Simulation summary

Compound & Space group & System & experiment & Functional & Theoretical band gap [eV] \\
\hline
ordered Hg$_{0.2}$Zn$_{0.2}$Cd$_{0.6}$S$_{0.2}$Te$_{0.8}$ & P1 & - & - & GAM & 0.31 \\
C$_2$FSc$_4$(11$\bar{2}$0) & R$\bar{3}$m & 8.2 Å film & - & PBEsol & 0.00 \\
SnTe3 & P4/nmm & (110) surface, 9.3 Å film & - & PBEsol & 0.00 \\
potassium bromide (KBr$_3$) & P$\bar{1}$ & (0 1 0) slab, 12.3 Å film & - & HSE12 & 2.02 \\
lithium chromium selenide (LiCrSe$_2$) & P$\bar{3}$m1 & - & - & r²SCAN+rVV10 & 1.04 \\
scandium iron silicide (ScFeSi) & I4/mmm & - & - & PBEsol+SOC & 0.00 \\
Ba$_2$Ag$_3$In$_6$ intermetallic & P$\bar{6}$2m & (10$\bar{1}$0) slab, 7.4 Å film & - & HISS & 0.00 \\
cesium tin sulfide (CsSnS$_3$) & - & (110) slab, about 7 Å thick, with Te for the outermost S & - & HSE06 & 2.53 \\
In2V2O7 & C2/m & - & - & HSE06 & 0.91 \\
MgHf2Ni2 & - & (100) film, about 7 Å thick (on the ordered crystal's own axes), with Zr for the outermost Hf & - & r2SCAN & 0.00 \\
fluorite O$_2$Pa(3 1 1) & - & 8.1 Å film & - & HSE06 & 0.00 \\
ordered BeSn$_{0.5}$Si$_{0.5}$P$_2$(1 0 0) & I$\bar{4}$ & 13.1 Å film & - & HSE06 & 0.24 \\
VPt3S4Se4 & Pm & sheet, 2 layers & - & HSE06+D3 & 1.00 \\
ordered Mg$_{0.5}$Hg$_{0.5}$Te(1 0 0) & Pmn2$_1$ & 4.6 Å film & - & HSE06 & 2.68 \\
Sc$_6$MnGa$_5$ intermetallic & Immm & (0 0 1) slab, 6.9 Å film & - & r2SCAN & 0.00 \\
BaLaPd$_2$Ga$_2$ intermetallic & P$\bar{3}$m1 & (11$\bar{2}$0) slab, 4.5 Å film & - & HSE06 & 0.00 \\
tantalum silicide (Ta$_3$Si) & I$\bar{4}$ & (1 0 0) slab, 10.2 Å film & bulk Ta3Si (A15, Pm-3n): band gap = 0 eV (a metal, no gap) & TASK & 0.00 \\
TiAu3Zn3 & R-3 & - & - & PBEsol+DMFT & 0.00 \\
ordered Hf$_{0.75}$Ti$_{0.25}$S$_{1.25}$Se$_{0.75}$ & Cm & 2D form, 2 layers & - & HSEsol & 1.10 \\
Pt$_2$AgCu$_4$ intermetallic & R3m & (11$\bar{2}$0) slab, 6.7 Å film & - & HSE06 & 0.00 \\
CdZn2S2Te & P3m1 & (11-20) surface, 6.1 Å film & - & r²SCAN+D3(BJ) & 2.15 \\
RuCu$_2$Al$_3$ intermetallic & P4/mmm & (1 1 0) slab, 12.8 Å film & - & HSE06 & 0.00 \\
V$_3$Mo intermetallic & Cmcm & (1 1 0) slab, 14.6 Å film & - & HSEsol & 0.00 \\
ZrRuAl & P-62m & - & - & r²SCAN+SOC & 0.00 \\